First-principles data

formula; symmetry; case; theory; remark; result
NH2/NH-terminated β-Si3N4(0001) (6.0 NH2 nm⁻², 6.0 NH nm⁻²); -; band of the Si-N stretch of NH2 bonded to Hf and Si (one mode per cell) at the reacting site after the step N-H* + Hf(NEtMe)4 → N-Hf(NEtMe)3* + HNEtMe, 1.5 nm² supercell; DFT (PBEsol); "such values missed their lab check in r2SCAN+rVV10; the product may have lower forms"; harmonic frequency 778 cm-1
bare Al(111); -; "Cl atom (bonded to Ta; Cl-Ta 2.37 Å) of intact adsorbed TaCl5, coverage 0.91 per nm²"; RPBE ΔSCF on r2SCAN+rVV10 geometries; "not checked against measurements; a charge-transfer final state, so the main line may lie higher"; ΔE_B(Cl 2p3/2) + Φ(adsorbate-free surface), relative to the average over 5 Cl bonded to Ta in gaseous TaCl5 -4.39 eV
diamond-cubic Ge; Fd-3m, no. 227; As-vacancy complex (AsGe–VGe), at the measured lattice, charge -2, spin 1/2, about Cs symmetry, nucleus: Ge with 4 Ge at 2.45 to 2.46 Å, 4.31 Å from the atom with the most spin, mean of 2 alike; HSE06 hybrid DFT; "probably depends on the cell's size; sensitive to the k-mesh; the isotropic part lacks core polarization"; "⁷³Ge Fermi contact hyperfine interaction -4.28 MHz; anisotropic ⁷³Ge hyperfine coupling constant b (A∥ = a + 2b) -1.04 MHz"
MgO; Fm-3m, no. 225; complex of Ga on the Mg site and a vacancy on the Mg sublattice (GaMg–VMg), charge +2, spin 3/2, about C2v symmetry, nucleus: Mg with 6 O at 2.03 to 2.20 Å, 4.78 Å from the atom with the most spin, mean of 2 alike; r2SCAN on HSE06 geometries; -; "²⁵Mg nuclear quadrupole coupling constant 2.55 MHz; site spin magnetisation (Voronoi-cell integration) 0.004 electrons"